Computed values

An O atom (bonded to 3 Ga at 1.82 to 2.09 Å) in a-InGaZnO4 obtained at a quenching rate of 270 K ps⁻¹ (quenched sample no. 3, free of defects) was studied in r2SCAN with semicore states (remark: such values missed their lab check; a learned potential made the glass), where its electric quadrupole coupling constant C_Q of the O-17 nucleus equals 5.15 MHz.

The reaction [C5H7O2]* + MoOCl4 → Cl* + [C5H7O2]MoOCl3* at a full inhibitor layer of acetylacetone (enol) (bound by Hacac → C5H7O2* + ½ H2; 2.7 per nm²) on bare W(110) surface (10 Pa gas pressure, 1.48 nm² cell) was studied in transition-state theory on r2SCAN+rVV10 (remark: not checked against measurements; each molecule is taken to wait as the bound ion; from a constrained structure, not a true saddle; other bonds change too; the adsorbed precursor is ionized, so this holds only at about one per cell; the product can fall back, so it assumes a further step that takes 1 s; the top may be a constrained point on the way into the layer; with estimated vibrations), where its common logarithm of the net per-site reaction rate in s⁻¹ at 250 °C, competition from other reactions ignored equals -3.5, its common logarithm of the net per-site reaction rate in s⁻¹ at 400 °C, competition from other reactions ignored equals -3.3 and its common logarithm of the net per-site reaction rate in s⁻¹ at 550 °C, competition from other reactions ignored equals -5.0.

the aqueous cleavage of the B-O bond of B(OH)2-OPO(OH)2 (a cluster model of borophosphosilicate glass) by HF with H3O⁺ (3 additional explicit water molecules, 1 M preassociated etchant, associative pathway) was studied in ωB97M-V/SMD//B3LYP-D4 (remark: this method missed its lab check), where its ΔEel(separated reactants → reactant complex) equals -64.1 kJ/mol, its electronic energy of transition state 1 (boron–fluorine bond formation) referenced to the infinitely separated reactants equals -42.6 kJ/mol, its electronic energy of the adduct intermediate relative to the separated reactants equals -87.9 kJ/mol, its electronic energy of the second saddle point (B-O breaking) relative to the separated-reactant asymptote equals -68.2 kJ/mol and its electronic energy change from the isolated reactants to the product complex equals -77.8 kJ/mol.

gaseous AlH2(CH3) was studied in PBE0-D3(BJ), where its center-to-ligand Al-C distance equals 1.95 angstrom, its center-to-ligand Al-H distance equals 1.589 angstrom, its IAO atomic charge at the Al centre equals 0.86 e and its net Bader charge on the Al center equals 2.25 e.

(cyclopentadienyl)tris(dimethylamido)hafnium adsorbed on a full inhibitor layer of pivalic acid (bound by tBuCOOH + OH* → C5H9O2* + H2O; 3.3 per nm²) on amorphous HfO2 with 6.7 OH per 100 Å² of surface (10 Pa gas pressure, 1.19 nm² cell) was studied in transition-state theory on rev-vdW-DF2//r2SCAN+rVV10 (remark: not checked against measurements; one patch of a glass that a learned potential made; with estimated vibrations), where its log10 θ_mol,eq (fractional, non-reactive) at 250 °C equals -10.3.

Within r2SCAN (VASP), selenium occupying the silicon site at a fault with the (4,1) stacking sequence on the (0001) plane of C1 Si1 (No. 186) (4H polytype, Zhdanov notation read towards the Si face, charge state 0) is found to have a Bader charge of Se at the site nearest the fault plane of 0.4 e, a closest selenium–carbon contact at the position nearest the plane of the fault of 1.942 angstrom, a Se off-site displacement (site nearest the fault plane) of 0.52 angstrom, a Q_Bader(Se), far from the fault of 0.7 e, a shortest nearest-neighbour distance d(Se–C) at a site remote from the fault of 1.989 angstrom and a distance of the Se atom from its ideal site in the bulk-like region far from the fault of 0.05 angstrom.

Within HSE06, a magnesium atom occupying a hafnium lattice site (MgHf) in hafnium zirconium oxide (HfZrO4) (No. 7) (polar orthorhombic phase, Hf and Zr in alternate (001) planes, charge -1, spin 1/2, about C1 symmetry, nucleus: O with 1 Hf at 2.06 Å and 2 Zr at 2.06 to 2.16 Å, 2.83 Å from the atom with the most spin) is found to have a ¹⁷O hyperfine coupling (Axx + Ayy + Azz)/3 of -3.90 MHz, a ¹⁷O anisotropic HFCC A_aniso (A∥ = A_iso + 2A_aniso) of -3.14 MHz, an e²qQ/h for ¹⁷O of -1.09 MHz, an EFG asymmetry parameter η of 0.71, a site spin magnetisation (Voronoi-cell integration) of 0.016 electrons and a site-projected net spin of s character (PAW sphere) of 0.001 electrons.

the second intermediate in the aqueous cleavage of the Si-Si bond of Si(OH)F2-SiH3 (a cluster model of silicon) by HF2⁻ (3 further explicit waters, etchant at 1 mol/L, associative path; at this point: adduct) was studied in ωB97M-V/SMD//B3LYP-D4, where its Si–Si(leaving group) Wiberg bond index equals 0.83, its partial charge on the central Si from IAO population analysis equals 1.67 e and its IAO partial charge of the leaving silicon atom equals 0.22 e.

Within transition-state theory on RPBE//r2SCAN+rVV10, the etch step (*N)2(*NH)SiF + HF(g) → (*N)2SiF2···*NH2 (HF adding across the Si-N back bond (to *NH)) on β-Si3N4(0001) with 6.0 OH and 6.0 NH per nm² (1.50 nm² cell) (remark: r2SCAN+rVV10 missed its lab check on barriers; the surface is metastable, as it has a lower form) is found to have a log10 of the reaction rate per free site in s⁻¹ from the gas phase at 1 Torr and 25 °C of -20.3, a log10 of the reaction rate per free site in s⁻¹ from the gas phase at 1 Torr and 250 °C of -10.5 and a log10 of the reaction rate per free site in s⁻¹ from the gas phase at 1 Torr and 600 °C of -5.3.

Within r2SCAN+rVV10, bis(cyclopentadienyl)ruthenium adsorbed on F/TiN(111) (1 ML, adsorbed at the next-layer N sites) (0.93 nm² supercell) is found to have a minimum H(molecule)–F(surface) distance of 2.44 angstrom and an adsorbate net charge from Bader analysis of 0.02 e.

A Si dangling bond (backed by two Si and one Ge, a centre of the Pb family) near the interface of SiO2 layer on Si0.75Ge0.25(001) strained to match silicon in-plane (0.9 Å into the Si0.75Ge0.25 from interface 1, total charge 0, reaction: Si• + H2 → Si-H + H) was studied in HISS (remark: one path at one site in one model; the released atom ends up bonded, not free; the same calculation in HSE06 missed its lab check), where its forward activation energy equals 1.06 eV.

HMe-amd adsorbed on Si-terminated IrSi(011) (axes b < a < c) (HMe-amd: N,N'-dimethylacetamidine) was studied in RPBE//rev-vdW-DF2 (remark: the same calculation in rev-vdW-DF2 missed its lab check on binding energies), where its harmonic ΔG_ads at 200 °C, 10 Pa equals 0.25 eV, its harmonic ΔG_ads at 300 °C, 10 Pa equals 0.53 eV and its harmonic ΔG_ads at 400 °C, 10 Pa equals 0.81 eV.